| Crystal | Space group | Functional | Modulus of rigidity [GPa] | Young's modulus [GPa] |
|---|---|---|---|---|
| Au1 Ge1 Sc1 | #186 | r2SCAN+rVV10 | 53 | 138 |
| ThOSe | P4/nmm | DFT (r2SCAN) | 64 | 163 |